DFT results

r2SCAN run on W segregated at the Σ7 (213̄0)[0001] symmetric tilt grain boundary in hcp Ru, substitutional at a Ru site 1.1 Å from the GB plane, one solute per 0.61 nm² (remark: this method missed its lab check) finished: E_seg vs. substitutional solute in bulk Ru (E_seg < 0: segregation favored) = -0.18 eV
r2SCAN run on Mn at the coincidence interface of Ru(0001) with β-Si₃N₄(0001), substitutional on Ru (0.9 Å from the interface plane, one solute per 1.58 nm²), 25:3 commensurate cells, misorientation 30°, Si₃N₄ strains 2.6% and 2.6% (remark: not checked against measurements; an idealized interface, with no sites tried inside the Si3N4) finished: E_seg vs. substitutional solute in bulk Ru (E_seg < 0: segregation favored) = -0.63 eV
r2SCAN run on Si-doped Ru(0001)/bcc Ta(110) coincidence interface, areal solute density 1/0.76 nm⁻², commensurate 6:5 surface cells, θ = 19.5°, ε(Ta) = 0.2%, -1.8% (remark: not checked against measurements; an idealized interface, with no sites tried inside the Ta) finished: minimum segregation energy over all sites, relative to a substitutional site in bulk Ru (negative if bound) = -0.50 eV
PBEsol run on Si segregant at the Ti-terminated Ru(0001)/TiN(111) coincidence interface, 1.01 nm² of interface per solute atom, surface cell ratio 16:13, relative rotation 13.9°, residual TiN strain 0.3% / 0.3% (remark: not checked against measurements; an idealized interface, with no sites tried inside the TiN) finished: minimum segregation energy over all sites, relative to a substitutional site in bulk Ru (negative if bound) = -0.63 eV
RPBE+D4 run on Cu at the coincidence interface of Ru(0001) with two sheets of graphene, one solute atom per 0.82 nm², matched at 13:16 surface cells, rotated by 13.9°, graphene strained by -1% and -1% (remark: not checked against measurements; an idealized interface, with no sites tried inside the graphene) finished: minimum segregation energy over all sites, relative to a substitutional site in bulk Ru (negative if bound) = -1.03 eV
r2SCAN run on Cu solute at the coincidence interface between Ru(0001) and Ti(0001), substituting on the most open Ru site, one solute atom per 1.01 nm², matched at 16:13 surface cells, rotated by 13.9°, Ti strained by 2.2% and 2.2% (remark: not checked against measurements; an idealized interface, with no sites tried inside the Ti) finished: E_seg vs. substitutional solute in bulk Ru (E_seg < 0: segregation favored) = -0.61 eV
r2SCAN run on Cu at the coincidence-site interface formed by Ru(0001) and WC-structure TaN(0001) with N termination, 1.01 nm² of interface per solute atom, surface cell ratio 16:13, relative rotation 13.9°, residual TaN strain 2.2% / 2.2% (remark: not checked against measurements; an idealized interface, with no sites tried inside the TaN) finished: minimum segregation energy over all sites, relative to a substitutional site in bulk Ru (negative if bound) = -0.90 eV
r2SCAN run on Cu at the coincidence interface of Ru(0001) with O-terminated α-quartz SiO2(0001), one solute atom per 0.82 nm², matched at 13:4 surface cells, rotated by 13.9°, SiO2 strained by -0.9% and -0.9% (remark: not checked against measurements; an idealized interface, with no sites tried inside the SiO2) finished: minimum segregation energy over all sites, relative to a substitutional site in bulk Ru (negative if bound) = -0.95 eV
r2SCAN run on Cu-segregated Ru(0001)/wz-AlN(0001̄) coincidence interface, N-terminated, 0.76 nm² of interface per solute atom, surface cell ratio 4:3, relative rotation 30°, residual AlN strain 0.5% / 0.5% (remark: not checked against measurements; an idealized interface, with no sites tried inside the AlN) finished: minimum segregation energy over all sites, relative to a substitutional site in bulk Ru (negative if bound) = -0.64 eV
r2SCAN run on P at the Ru(0001)/Si-terminated 3C-SiC(111) coincidence interface, 0.76 nm² of interface per solute atom, surface cell ratio 4:3, relative rotation 30°, residual SiC strain 1.4% / 1.4% (remark: not checked against measurements; an idealized interface, with no sites tried inside the SiC) finished: minimum segregation energy over all sites, relative to a substitutional site in bulk Ru (negative if bound) = -1.01 eV